First-principles data

With DFT-HSE06, we obtain for an O vacancy with added H near the interface of amorphous HfO2 on amorphous In3GaZn2O8 (1.2 Å into the amorphous In3GaZn2O8 from interface 1) (remark: one site in one model; shallow levels aren't counted; the passivant doesn't stay bonded at the defect; a nearby site is lower; a lower state of another sort isn't counted; includes a wider rearrangement of the stack; its depth differs with its charge) a stable charge state at the a-In3GaZn2O8 VBM of 3 e and a stable charge state at the CBM of amorphous In3GaZn2O8 of 1 e.
With HISS, we obtain for Al replacing In near the interface of an amorphous Al2O3 layer on amorphous In3GaZn2O8 (a-In3GaZn2O8 side of interface 1, d = 2.3 Å) (remark: one site in one model; shallow levels aren't counted) a stable charge state at the a-In3GaZn2O8 VBM of 2 e and a stable charge state at the CBM of amorphous In3GaZn2O8 of 0.00 e.